Simulation summary

| Formula | Space group | Functional | Remark | Energy relative to the Pmmm structure [meV/atom] |
|---|---|---|---|---|
| AgCuO2 | Pmna | rMS-RPBEl | doubtful: it includes the strain energy of another functional's geometry | 23.90 |